Computed values

Compound; Case; Method; Remark; Result
the reaction SiH3Br* → SiH3* + Br* on Sc/Si-terminated ScSi(010) (axes c < a < b); -; r2SCAN+rVV10//rev-vdW-DF2; not checked against measurements; surface reaction energy ΔE, each adsorbate in its own cell -1.32 eV
reaction HfH(cyclo[CCHCHCHCH])Cp(NH)Cl* → HfH(cyclo[CCHCHCHCH])CpCl* + NH* on Hf/N-terminated HfN(100); -; r2SCAN+rVV10//rev-vdW-DF2; this method puts whole depositions too far uphill; surface reaction energy ΔE, each adsorbate in its own cell 1.40 eV
dissociation of adsorbed N₂H₄ into adsorbed NH₂NH and H on N(CH₃)₂-precovered Mo(110) (2.7 N(CH₃)₂ per nm²); simulation cell of 1.12 nm² in the surface plane; RPBE//rev-vdW-DF2; not checked against measurements; surface reaction energy ΔE, each adsorbate in its own cell -1.33 eV
*SiH₄ + *Cl → *SiH₃ + *HCl on tetragonal MoSi₂(112), Si-terminated, with 4.8 Cl/nm² preadsorbed; simulation cell of 1.24 nm² in the surface plane; RPBE//rev-vdW-DF2; "not checked against measurements; the surface itself rearranges; the layer rearranges into a higher form than its reference, and a lower one may exist"; surface reaction energy ΔE, each adsorbate in its own cell 0.75 eV
H loss from cyclo[C(CHCH₃)CHCHCHCH]* to the surface, giving cyclo[C(CCH₃)CHCHCHCH]* + H*, on Co/Si-terminated CoSi₂(110); -; rev-vdW-DF2; "not checked against measurements; the surface itself rearranges"; surface reaction energy ΔE, each adsorbate in its own cell 0.05 eV
CO₂* → CO* + O* on a NiSi(111) slab (Ni/Si-terminated) with a preadsorbed CO coverage of 8.6 nm⁻²; simulation cell of 1.16 nm² in the surface plane; r2SCAN+rVV10//rev-vdW-DF2; "not checked against measurements; the layer rearranges into a higher form than its reference, and a lower one may exist; the surface itself rearranges"; surface reaction energy ΔE, each adsorbate in its own cell -0.41 eV
β-Si₃N₄(0001) with 6.0 × 10¹⁴ OH/cm² and 6.0 × 10¹⁴ NH/cm²; etch step (*N)2(*NH)Si(OH) + HF(g) + NH3(g) → (*N)(*NH)SiF(OH) + *NH + NH3(g) (HF breaking the Si-N back bond (to *N), with NH3 as the proton's relay), periodic slab with a lateral area of 1.50 nm²; HSE06-D3(BJ)//r2SCAN+rVV10; "not checked against measurements; the surface is metastable, as it has a lower form"; "energy of the separated products relative to the separated reactants 0.06 eV; reaction energy ΔE at the most favourable site found (isolated reactants to isolated products) -0.16 eV; E(adsorbed products) − E(separated reactants) -0.29 eV"
cyclo[CH(SiH₂)CHCHCHCH]* ⟶ cyclo[CH(SiH)CHCHCHCH]* + H* on Mo₅Si₃(110) with Si termination; -; optB88-vdW//rev-vdW-DF2; not checked against measurements; surface reaction energy ΔE, each adsorbate in its own cell -0.03 eV
the reaction Rh(cod)* → Rh* + cod* on Rh(100); cod: 1,5-cyclooctadiene; r2SCAN+rVV10//rev-vdW-DF2; this method puts whole depositions too far uphill; surface reaction energy ΔE, each adsorbate in its own cell 0.27 eV
the reaction NiH(tmeda)Cl* + H* → Ni(tmeda)Cl* + H2* on Al-terminated Ni2Al3(10-11); tmeda: tetramethylethylenediamine; optB88-vdW//rev-vdW-DF2; this method puts whole depositions too far uphill; surface reaction energy ΔE, each adsorbate in its own cell 0.81 eV
amorphous GeS2; reaction S-S + NH3 → S-NH2 + H-S of one molecule with one S-S bond, at one 2.02 Å bond picked as typical, with the attacked S bonded to 1 S and 1 Ge, and the leaving S to 1 S and 1 Ge at an angle of 105° to the bond; r2SCAN on r2SCAN+rVV10 geometries; "the same calculation in r2SCAN+rVV10 missed its lab check on reaction energies; a learned potential made the glass"; reaction energy relative to the gas-phase molecule and the pristine glass (negative = exothermic) 0.59 eV
reaction RuCl4* + Si* → RuCl3* + SiCl* on Ru/Si-terminated CsCl-type RuSi(110) precovered with 14.4 Si per nm²; simulation cell of 0.97 nm² in the surface plane; r2SCAN+rVV10//rev-vdW-DF2; "this method puts whole depositions too far uphill; the surface itself rearranges; an adsorbed state may be short-lived; the layer rearranges into a higher form than its reference, and a lower one may exist"; surface reaction energy ΔE, each adsorbate in its own cell -1.92 eV